Computed values

PbTi3O7 (P21/m), -3% uniaxial strain along [010] | r²SCAN | distance from Ti to its farthest first-shell neighbor 2.307 angstrom | mean lateral strain ε_lat 1.224 %